LC-ωPBE-D3(BJ)/SMD//B3LYP-D4 predicts that the aqueous reaction H2O + Zn(OH)(OIn(OH)2(H2O))(H2O)2 → In(OH)3(H2O) + Zn(OH)2(H2O)2 (undissociated molecules at 1 mol/L in pure water, no explicit solvent) (remark: checked against only a few measurements) has a ΔG at 25 °C of 61.2 kJ mol⁻¹.
LC-ωPBE-D3(BJ)/SMD//B3LYP-D4 gives the process HF + SiF(OSiH3)3 → SiF2(OSiH3)2 + SiH3(OH) in the aqueous phase (1 M undissociated species in pure water, implicit solvent only) (remark: checked against only a few measurements; the continuum hydrates HF too weakly) a ΔG at 25 °C of -19.7 kJ mol⁻¹.